Simulation summary

InGaZnO4 (amorphous, low density, 5.53 g/cm³), O atom (bonded to 2 In and 2 Zn; 3.37 Å from the defect) at an O vacancy (charge +2; the missing O was bonded to 3 In and 1 Ga; nearest metals In at 1.7 Å, Ga at 2.5 Å, In at 2.5 Å, In at 2.6 Å and Zn at 3.0 Å) | r2SCAN (remark: not checked against measurements; a learned potential made the glass; includes a lasting rearrangement of the glass; without the cell's charged background, about 0.2 eV higher per unit of positive charge; with the core hole its sign may differ) | O 1s binding energy shift without final-state effects, relative to the O average in the defect-free film -0.12 eV | initial-state oxygen 1s core-electron binding energy minus that of the same atom without the defect 0.23 eV